Computed values

* MgRhPt2B (space group P4/mmm): DFT-r2SCAN ΔH_f -0.56 eV/atom
* Cs2NaIF6 (space group #2): DFT-r2SCAN ΔH_f -2.35 eV/atom
* Rb2BiPuS4 (space group #10): r2SCAN+rVV10 ΔH_f -1.45 eV/atom
* Li2NiH6 (space group #225): DFT-r2SCAN ΔH_f -0.26 eV/atom
* Li2NbI6 (space group #148): r2SCAN+rVV10 ΔH_f -0.92 eV/atom
* MgGaSb (space group #62): DFT-r2SCAN ΔH_f -0.15 eV/atom
* Zr6ZnGa (space group #123): DFT-r2SCAN ΔH_f -0.24 eV/atom
* Co5NiPt6 (space group #71): DFT-r2SCAN ΔH_f -0.14 eV/atom
* C14H11NO3S (space group #2): r2SCAN+rVV10 ΔH_f -0.18 eV/atom
* Cs3CaIn2Br9 (space group P-3m1): r2SCAN+rVV10 ΔH_f -1.66 eV/atom
* YRh5P2 (space group #71): DFT-r2SCAN ΔH_f -0.91 eV/atom
* EuCl2F (space group C2/c): DFT-r2SCAN ΔH_f -2.83 eV/atom
* Ti3TaIn2 (space group #123): DFT-r2SCAN ΔH_f -0.19 eV/atom
* C6H6CdINO3 (space group #2): r2SCAN+rVV10 ΔH_f -0.48 eV/atom
* Sr3PaTi2O9 (space group P-3m1): DFT-r2SCAN ΔH_f -3.43 eV/atom
* Sb4(P2Se6)3 (space group #14): r2SCAN+rVV10 ΔH_f -0.18 eV/atom
* C12H4Cl4O2 (space group #2): r2SCAN+rVV10 ΔH_f -0.12 eV/atom
* Pd3Pt3Al2 (space group Pmmm): DFT-r2SCAN ΔH_f -0.66 eV/atom
* ZrF4 (space group P42/m): DFT-r2SCAN ΔH_f -4.04 eV/atom [experiment: ZrF4 (C2/c): formation enthalpy = -1911 kJ/mol (298 K, fluorine bomb calorimetry)]
* Rb3Ca2PbF9 (space group #164): DFT-r2SCAN ΔH_f -3.36 eV/atom
* Co2NiSi2 (space group #127): DFT-r2SCAN ΔH_f -0.34 eV/atom
* ScHfCu4 (space group #123): DFT-r2SCAN ΔH_f -0.20 eV/atom
* CeGaSbO6 (space group #163): DFT-r2SCAN ΔH_f -2.39 eV/atom
* CsAg2PS4 (space group #23): r2SCAN+rVV10 ΔH_f -0.58 eV/atom
* C14H10O10 (space group P-1): r2SCAN+rVV10 ΔH_f -0.62 eV/atom
* BaPd3As2 (space group #12): DFT-r2SCAN ΔH_f -0.73 eV/atom
* Mg2Ag5Ga5 (space group C2/m): DFT-r2SCAN ΔH_f -0.03 eV/atom
* KGeNbO5 (space group #15): DFT-r2SCAN ΔH_f -2.40 eV/atom
* IrTeSe2 (space group #1): DFT-r2SCAN ΔH_f -0.23 eV/atom
* Ba2UZrO6 (space group C2/m): r2SCAN+U ΔH_f -3.55 eV/atom
* SrMgAsBr (space group #166): r2SCAN+rVV10 ΔH_f -1.61 eV/atom
* LiEuIrH6 (space group #216): DFT-r2SCAN ΔH_f -0.62 eV/atom